Calculated properties

## Pd15AuSn4 (P4/mmm), neutral Pd-on-Sn antisite (site 2 of 2), 40-atom cell
mBEEF results
density of states N(E) averaged over approximately E_F ± 0.4 eV: 0.771 states/eV per atom

## NaLiS (P4/nmm)
r2SCAN meta-GGA results
a: 4.011 Å
cell parameter along the c axis: 6.495 Å
lab value: a = 4.026, c = 6.495 Å (anti-PbFCl)

## Hf3Ge3N8 (C2), Al substituting for Ge (site 1 of 2), 1 in 6
WC results
remark: doubtful: it includes the strain energy of another functional's geometry
energy of substitution: -1.49 eV

## CdHg3Se2S2 (Cmm2)
mBEEF results
CdHg3Se4–CdHg3S4 mixing energy (P-43m endmembers as reference): 5.729 meV atom⁻¹

## RhSi3As2 (P1), Ir substituting for Rh (site 1 of 2), 1 in 6
r2SCAN meta-GGA results
energy of substitution: -0.07 eV

## FeCo3Pd3 (Imm2), (100) surface, 4.0 Å film
HSE06 hybrid DFT results
density of states N(E) averaged over approximately E_F ± 0.2 eV: 0.254 states/eV per atom
electron spin polarization in an energy window around E_F: -7.47 %
max. atomic spin moment m_s: 3.468 μB

## Mo2S3Se (Pmc21), atomically thin sheet, 4 layers
N12-SX results
remark: doubtful
conduction band minimum below the vacuum level: 5.31 eV

## Ti4CrCN4 (R-3m), neutral H interstitial, 40-atom cell
r2SCAN meta-GGA results
displacement d_max of the most displaced host atom: 0.124 Å

## rock salt gallium mononitride(110), 10.5 Å film
HSE06 hybrid DFT results
calculated VBM–CBM gap: 0.83 eV
lab value: bulk GaN (P63mc): band gap 3.39 eV (bulk)

## V3Mo(001) (Cmcm), 8.6 Å film
GGA-PBEsol results
calculated VBM–CBM gap: 0.00 eV

## tellurium(311) (Pm-3m), 9.5 Å film
r2SCAN meta-GGA results
average nearest-neighbor distance: 2.873 Å
slab thickness between the outermost nuclei: 8.684 Å
shortest interatomic distance: 2.813 Å

## BeZn6S4Te3 (Cm), neutral native Be interstitial, 28-atom cell
HSE06 hybrid DFT results
calculated largest eigenvalue gap in the neighborhood of the Fermi level: 1.563 eV
calculated E_LUMO − E_HOMO: 1.563 eV

## NiCuTe, thin (001)-oriented layer, about 12 Å thick (on the ordered crystal's own axes), with Mn for the outermost Cu
r2SCAN meta-GGA results
net spin moment: 0.75 μB per atom

## SrCa2Al (P4mm)
HSE06 hybrid DFT results
remark: doubtful: it includes the strain energy of another functional's geometry
enthalpy of formation: -0.07 eV atom⁻¹

## Nb2Cu(101) (I4/mcm), 3.8 Å film
r2SCAN meta-GGA results
density of states N(E) averaged over approximately E_F ± 0.2 eV: 0.963 states/eV per atom

## MgLa2(001) (Cmcm), 11.4 Å film
vdW-DF results
calculated VBM–CBM gap: 0.00 eV

## In2Al2PSb3 (Cmm2)
HSE06 hybrid DFT results
Hill shear modulus: 30.63 GPa
Young's modulus (Voigt–Reuss–Hill average): 77.69 GPa
isotropic Poisson ratio (VRH): 0.268
empirical Vickers hardness estimate: 4.625 GPa
longitudinal wave velocity of the polycrystalline aggregate: 4.496 km/s
transverse wave speed c_T in a polycrystalline solid: 2.530 km/s

## Mg2Th (Fd-3m), neutral B interstitial, 24-atom cell, Mg-rich
HSE06 hybrid DFT results
remark: doubtful: it includes the strain energy of another functional's geometry
formation energy E_f: 1.09 eV

## Nb4BC (Fdd2)
MACE-MPA-0 (machine-learned potential) results
transverse wave speed c_T in a polycrystalline solid: 2.970 km/s
Debye temperature from elastic wave velocities: 410.2 K

## CaMn7O12 (Im-3), F substituting for O, 4.17% F
GGA-PBEsol results
remark: not the ground state
density of states N(E) averaged over approximately E_F ± 0.4 eV: 0.394 states/eV per atom
electron spin polarization in an energy window around E_F: -12.83 %
net spin magnetisation per cell: 53.67 μB
max. atomic spin moment m_s: 3.425 μB

## Y2NBi (P4/nmm), (100) surface, 4.5 Å film
GGA-PBEsol results
E_surf: 0.99 J/m^2

## Hf2Zr2S5O (Cm)
MACE-MPA-0 (machine-learned potential) results
volume: 18.8 A^3/atom

## ZrTa4C5(001) (I4/mmm), 11.2 Å film
r2SCAN meta-GGA results
density of states N(E) averaged over approximately E_F ± 0.2 eV: 0.491 states/eV per atom

## MgPd4In3 (I4/mmm), Zn at the Mg position, 1 in 4
HSE06 hybrid DFT results
density of states N(E) averaged over approximately E_F ± 0.4 eV: 0.276 states/eV per atom

## Co4Ni (Immm), (010) surface, 7.0 Å film
rVV10 results
density of states N(E) averaged over approximately E_F ± 0.2 eV: 1.176 states/eV per atom
electron spin polarization in an energy window around E_F: -71.44 %
max. atomic spin moment m_s: 1.796 μB

## germanium (P-3m1), substitutional Mo, 1 in 36
r²SCAN+D3(BJ) results
energy of substitution: 2.57 eV

## Mg3CdSe4 (P-43m), neutral Cd vacancy, 32-atom cell, from the pure elements
AM05 results
remark: doubtful: it includes the strain energy of another functional's geometry
formation energy E_f: 3.96 eV

## Fe3Ga2(11-20) (R-3m), 4.0 Å film
HSE12 results
remark: doubtful: the cells may be in different spin or electronic states, so their differences needn't come from the stated change
net spin moment: 1.80 μB per atom

## SnCdSe2 (R3m)
rev-vdW-DF2 results
remark: doubtful: two programs disagree under rev-vdW-DF2
volume: 30.5 A^3/atom

## LaPdAuGe2, thin (100)-oriented layer, about 9 Å thick (on the ordered crystal's own axes), with Cu for the outermost Au
BLYP results
work function φ: 3.37 eV

## HgZnC4N4Se4 (P1)
DD-RSH-CAM results
calculated largest eigenvalue gap in the neighborhood of the Fermi level: 5.006 eV
calculated E_LUMO − E_HOMO: 5.006 eV

## InPbTe (C2/m)
vdW-DF3-opt1 results
density of states N(E) averaged over approximately E_F ± 0.4 eV: 0.242 states/eV per atom